r2SCAN predicts that the Ca$_{5}$ZnO$_{6}$ (131) surface (C2/m, #12) has a surface energy γ of 0.7 J/m2. the study of a defect (r2SCAN, against HSE06's band edges) gives Sc on Pd's site in vysotskite (PdS) (P42/m) a defect formation energy for a midgap Fermi level, minimized over the allowed atomic chemical potentials of 0.08 eV. r2SCAN+rVV10 gives LiLa(CO$_{3}$)$_{2}$ (C2/c, #15) a bulk elastic modulus of 102 GPa. HSE06 gives Ba$_{16}$Hf$_{3}$ZrTi$_{12}$O$_{48}$ (I4mm, #107) a calculated energy band gap of 3.6 eV.